Computed values

Stillinger-Weber (force field) gives a (110) slab of HgZnTe₂ (space group No. 122) (d_slab = 6.7 Å) a surface energy of 0.56 J/m2. DFT-r2SCAN predicts that a neutral Mo vacancy (site 1 of 3) in NbMo11Al4 (space group I-42m) (32-atom cell, from the pure elements) has a formation energy of 3.86 eV. DFT-r2SCAN predicts that FeBi2HfO6 (space group P21/c) has a magnetic moment of 0.40 μB/atom. DFT-HSE06 gives a (0001) slab of In₂Se (space group No. 194) (d_slab = 22.5 Å) (remark: doubtful: this k-mesh is coarse for a metal) a work function of 3.42 eV.